DFT results

CsCl-type CdO / HSE06 / electronic density of states near the Fermi level (within about 0.2 eV) 0.168 states/eV per atom / Fermi velocity averaged over the Fermi surface 1.417 10⁵ m/s
orthorhombic Y2Si (Cmcm, no. 63) / r2SCAN+SOC / electronic density of states near the Fermi level (within about 0.2 eV) 0.399 states/eV per atom
tetragonal InAlGe2 (P4/mmm, no. 123) / optB88-vdW / electronic density of states near the Fermi level (within about 0.2 eV) 0.410 states/eV per atom / Fermi velocity averaged over the Fermi surface 9.898 10⁵ m/s
tetragonal CuPt (P4/mmm, no. 123) / AM05 / electronic density of states near the Fermi level (within about 0.2 eV) 1.040 states/eV per atom / Fermi velocity averaged over the Fermi surface 3.702 10⁵ m/s